DFT results

r2SCAN+D3(BJ)+SOC predicts that C$_{10}$H$_{4}$Bi$_{2}$S$_{2}$ (P2$_{1}$/c, no. 14) ((001) in-plane biaxial strain of +2%, no out-of-plane cell relaxation) has a density of states within about 0.4 eV of the Fermi level of 0.098 states/eV per atom.

SCAN gives CrV$_{6}$Ge (Pm-3, no. 200) a volume of 12.9 Å³/atom.